We ran PBEsol on the (100) surface of Tl2MnSnTe4 (space group I-42m) (12.6 Å film) (remark: not the ground state) and found that its maximum site-projected spin moment is 4.274 μ_B.
When TaW3Mo2 (space group P4/mmm, No. 123) is calculated with MACE-MPA-0 (machine-learned potential), the C44 is 108.7 GPa, the ν (Hill average) is 0.326, the speed of sound (longitudinal, polycrystalline) is 5.692 km/s, the transverse acoustic velocity vT in polycrystalline form is 2.891 km/s and the Debye temperature derived from elastic moduli is 380.9 K.
When C substituting for N (next to 4 Al) in Sc2Al3N5 (space group Imm2) (1 in 25) is calculated with PBEsol, the substitution energy is 4.7 eV.
When a (010) film of Mg2CuNiGe2 (about 12 Å thick ({001} on the underlying tetragonal axes), with In for the outermost Mg) is calculated with PBEsol (remark: doubtful), the density of states N(E) averaged over approximately EF ± 0.2 eV is 0.566 states/eV per atom.